First-principles data

Task: estimate the r²SCAN result for Pt7Ge2B2 in Cmmm.
Answer: interband part of Im ε(ω) at a photon energy of 0.5 eV 44, interband part of Im ε(ω) at a photon energy of 0.75 eV 38, interband part of Im ε(ω) at a photon energy of 1 eV 38, interband part of Im ε(ω) at a photon energy of 1.25 eV 38, interband part of Im ε(ω) at a photon energy of 1.5 eV 30 and interband part of Im ε(ω) at a photon energy of 2 eV 25